Calculated properties

Q: What does DFT (PBE) give for C3Ge2Si5 in I-4m2, #119 (uniaxially strained by +3.6% along [001])?
A: The density of states N(E) averaged over approximately EF ± 0.2 eV is 0.239 states/eV per atom and the stress along the uniaxial loading direction (positive for tension) is 5.275 GPa.

Task: estimate the DFT (PBE) result for CoB (cobalt boride) in Pnma, #62 (remark: doubtful).
Answer: density of states N(E) averaged over approximately EF ± 0.2 eV 0.178 states/eV per atom

Task: estimate the DFT (PBE) result for C15 Al2Sc (under 2.5 GPa).
Answer: density of states N(E) averaged over approximately EF ± 0.2 eV 0.605 states/eV per atom

Experiment gives W (Im-3m) a shear modulus of 160.6 GPa (293 K), a Young's modulus of 400 GPa (wire), a C11 of 517 GPa (bcc, single crystal) and a C12 of 199 GPa (single crystal, 298 K).
Q: What does DFT (PBEsol) give for W in Im-3m?
A: The density of states N(E) averaged over approximately EF ± 0.2 eV is 0.450 states/eV per atom, the avg. Fermi velocity vF is 8.213 10⁵ m/s, the isotropic shear modulus μ (Hill approximation) is 157.6 GPa, the Hill Young's modulus EH is 407.4 GPa, the C11 is 548.3 GPa and the C12 is 215.7 GPa.